First-principles data

| Crystal | Space group | System | Theory | Remark | Mean electron mass [m_e] | observed |
|---|---|---|---|---|---|---|
| SrCaMgPAs | Cmc2₁ | - | PBEsol+D3(BJ) | - | 0.32 | - |
| B₅NPAs₃ | Imm2 | - | DFT-r2SCAN | - | 0.32 | - |
| C4F6 | R-3m | - | DFT (LDA) | doubtful | 4.01 | - |
| C₁₂H₃₀I₄N₂ | C2/m | at 6 GPa | r2SCAN+D3(BJ)-ATM | - | 1.24 | - |
| Al₄C₂SSe | I4̄ | - | DFT-r2SCAN | - | 0.32 | - |
| In₃GaAl₂As₆ | C222 | - | MS0 | - | 0.06 | - |
| Mg₂NiO₄ | Cmmm | - | DFT-HSE06 | - | 0.77 | - |
| Mg2AlSbN4 | Pmn21 | -1.5% uniaxial strain along [001] | DFT-PBEsol | - | 0.22 | - |
| Ca₂BiNbO₆ | C2/m | - | mBEEF | - | 0.47 | - |
| C₈H₆Te₂ | P2₁/c | at 1.5 GPa | DFT-r2SCAN | doubtful | 1.74 | - |
| Rb2SrCaAsP | Pm | +1.5% uniaxial strain along [100] | DFT-PBEsol | - | 0.23 | - |
| ThCuNO | P4/nmm | - | DFT-PBEsol | doubtful: the gap is so narrow that the bands may be inverted | 0.22 | - |
| Ga₅Al₃Te₃Se₅ | P3m1 | - | r2SCAN+D3(BJ) | - | 0.51 | - |
| CsKInBi | R3m | - | DFT-PBEsol | - | 0.44 | - |
| Ba₃SrPb₂O₈ | Amm2 | on the lattice of Ba3SrSn2O8 | DFT-PBEsol | - | 0.41 | - |
| K3Mg2F7 | I4/mmm | - | DFT-r2SCAN | - | 0.61 | - |
| Sr₄As₂ClBr | P1̄ | at 1.5 GPa | DFT-HSE06 | - | 0.37 | - |
| Ge₈Cd₂SeS₅Te₄ | Cm | - | DFT-r2SCAN | doubtful | 0.28 | - |
| CdHgTiSe4 | I-4 | - | DFT-PBEsol | - | 0.57 | - |
| alpha-CaF₂ | - | +3% biaxial strain in the (110) plane, other dimensions held | SCAN+rVV10 | - | 0.56 | - |
| In₂Ga₃Al₂P₇ | R3m | -1.5% uniaxial strain along [1-100] | DFT-PBEsol | - | 0.38 | - |
| C20H14S2 | P21/c | - | r2SCAN+D3(BJ) | - | 2.22 | - |
| TlSbP₂S₆ | P2₁ | - | DFT-PBEsol | - | 0.93 | - |
| 3R-WS₂ | R3m | +1.5% shear strain between [1-100] and [11-20] | TASK | doubtful | 0.44 | - |
| MgZn₂Hg₂Te₅ | Imm2 | - | DFT-PBEsol | - | 0.04 | - |
| Ca₃In₂O₅Se | P4/mmm | - | DFT-r2SCAN | - | 0.24 | - |
| Ga7P6Sb | R3m | - | DFT-r2SCAN | doubtful: the gap is so narrow that the bands may be inverted | 0.20 | - |
| Pb₂Li₂STeF₂ | P4mm | - | TASK | - | 0.33 | - |
| LiAs₃O₈ | C2/m | - | DFT-r2SCAN | - | 0.53 | - |
| delafossite CuInO₂ | - | - | PBEsol+D3 | doubtful: the gap is so narrow that the bands may be inverted | 0.45 | - |
| Be₂Zn₂TeS₃ | Cm | - | DFT-HSE06 | doubtful | 0.40 | - |
| HgS | Pnma | - | r2SCAN+D3(BJ) | - | 0.35 | HgS (sphalerite, F-43m): electron mass 0.045 m_e |